Computed values

According to EV93, Zr<sub>2</sub>TiHfO<sub>2</sub> in Pm (Pm site ordering, fraction of unlike pairs = 46%) has a density of states within about 0.4 eV of the Fermi energy of 0.358 states/eV per atom. At the DFT (r2SCAN) level, PtSnS<sub>4</sub> in I4<sub>1</sub>md (at the lattice parameters of TiPtS<sub>4</sub>) shows a density of states within about 0.4 eV of the Fermi energy of 0.376 states/eV per atom. According to hybrid DFT (HSE06), AlCu<sub>3</sub>CdMg in P6<sub>3</sub>mc has a density of states within about 0.4 eV of the Fermi energy of 0.161 states/eV per atom. At the DFT (LDA) level, Fe<sub>6</sub>ZrGe<sub>4</sub>Si<sub>2</sub> in P6/mmm (remark: doubtful) shows a density of states within about 0.4 eV of the Fermi energy of 0.954 states/eV per atom and a max. atomic spin moment m<sub>s</sub> of 1.276 μB. At the hybrid DFT (HSE06) level, V9W4 in R-3m shows a density of states within about 0.4 eV of the Fermi energy of 0.432 states/eV per atom, a spin polarization around the Fermi energy of 11.14 % and a max. atomic spin moment m<sub>s</sub> of 0.737 μB. At the OFR2 level, Al<sub>5</sub>CoRu<sub>5</sub>Mo in I-4m2 shows a density of states within about 0.4 eV of the Fermi energy of 0.475 states/eV per atom. According to r2SCAN+D3(BJ), Mo<sub>3</sub>TaSe<sub>8</sub> in P-6m2 has a density of states within about 0.4 eV of the Fermi energy of 0.195 states/eV per atom. According to DFT-PBEsol, Cu<sub>3</sub>Co in Cmcm (AFM ↑↓↑↓) has a density of states within about 0.4 eV of the Fermi energy of 1.209 states/eV per atom, a max. atomic spin moment m<sub>s</sub> of 0.001 μB and an energy relative to the state initialized with parallel spins of 214.7 meV per Co atom. At the hybrid DFT (HSE06) level, Sn<sub>2</sub>In<sub>3</sub>Ag<sub>3</sub>Au<sub>4</sub> in R3m shows a density of states within about 0.4 eV of the Fermi energy of 0.300 states/eV per atom. At the r2SCAN+D3(BJ) level, MoReS4 in P21/m (at 4 GPa) shows a density of states within about 0.4 eV of the Fermi energy of 0.269 states/eV per atom. According to MS-PBEl, W<sub>3</sub>Sr<sub>2</sub>O<sub>8</sub> in C2/m has a density of states within about 0.4 eV of the Fermi energy of 0.134 states/eV per atom. At the LAK level, Sn3Ta2SSe9 in P3m1 shows a density of states within about 0.4 eV of the Fermi energy of 0.266 states/eV per atom. According to DFT (LDA), Ir2ZnAl in Fm-3m (remark: doubtful) has a density of states within about 0.4 eV of the Fermi energy of 0.280 states/eV per atom. At the DFT-PBEsol level, GaFeMnW in F-43m shows a density of states within about 0.4 eV of the Fermi energy of 0.395 states/eV per atom. According to vdW-DF-C09, In<sub>3</sub>Co<sub>3</sub>Pd<sub>4</sub>Ni<sub>2</sub> in P3m1 has a density of states within about 0.4 eV of the Fermi energy of 1.161 states/eV per atom, a spin polarization around the Fermi energy of -57.93 % and a max. atomic spin moment m<sub>s</sub> of 1.765 μB. According to DFT-PBEsol, Al<sub>5</sub>VTi<sub>6</sub> in P2/m has a density of states within about 0.4 eV of the Fermi energy of 0.951 states/eV per atom.